DFT results

Compound  Space group  Functional  Lowest zone-center optical phonon frequency (negative if imaginary) [cm⁻¹]
ZrSn  Cmcm  PET-OMat-S (machine-learned potential)  64.66